{"compound": "GeGa2Te4", "space_group": "R-3m", "system": "at 4.5 GPa", "method": "rSCAN", "electronic DOS in a window of about ±0.2 eV centered on the Fermi energy [states/eV per atom]": 0.437}
{"compound": "MnFePtNi", "space_group": "P4mm", "method": "PET-OMat-S (machine-learned potential)", "C44 [GPa]": 97.20, "Poisson's ratio from the Hill-averaged bulk and shear moduli": 0.315, "aggregate compressional wave velocity VP [km/s]": 4.910, "speed of sound (shear waves, polycrystal) [km/s]": 2.552, "Debye temperature from elastic constants [K]": 360.3}
{"compound": "Hf3P2S3", "space_group": "P-62m", "system": "-4.5% biaxial strain in the (0001) plane, other dimensions held", "method": "DFT (PBEsol)", "electronic DOS in a window of about ±0.2 eV centered on the Fermi energy [states/eV per atom]": 0.183}
{"compound": "BiTeCl", "space_group": "P63mc", "system": "-1% biaxial strain in the (0001) plane", "method": "PBE+D3(BJ)", "energy difference ΔE with respect to the unstrained lattice [meV per atom]": 1.180, "mean in-plane stress (negative in compression) [GPa]": -0.556}
{"compound": "ordered Hf0.5Ti0.5Si0.5Ge0.5", "space_group": "Pm", "system": "-3% biaxial strain in the (001) plane", "method": "MACE-MPA-0 (machine-learned potential)", "energy difference ΔE with respect to the unstrained lattice [meV per atom]": 24.32, "mean in-plane stress (negative in compression) [GPa]": -7.817}
{"compound": "Ru3Si2", "space_group": "P-6m2", "method": "WC", "electronic DOS in a window of about ±0.2 eV centered on the Fermi energy [states/eV per atom]": 1.012}
{"compound": "YSc2N3", "space_group": "C2/m", "system": "+3% biaxial strain in the (100) plane", "method": "r2SCAN meta-GGA", "mean in-plane stress (negative in compression) [GPa]": 12.15}
{"compound": "CaHfCd6", "space_group": "P4/mmm", "system": "+1.6% uniaxial strain along [100]", "method": "RPBE", "electronic DOS in a window of about ±0.2 eV centered on the Fermi energy [states/eV per atom]": 0.604}